rev-vdW-DF2 predicts that the surface reaction HCOOH_ads → CHOH_ads + O_ads on Mo(321) with 2.7 × 10¹⁴ cm⁻² of preadsorbed CH2CHCH2 (1.11 nm² cell) has an O-C bond length in the transition state (breaking bond) of 1.79 Å, a modulus of the imaginary harmonic frequency of the transition structure on a rigid slab of 485 cm-1, a q_ads(TS), net Bader charge of -1.24 e and a zero-point energy contribution to the forward activation barrier of -0.03 eV.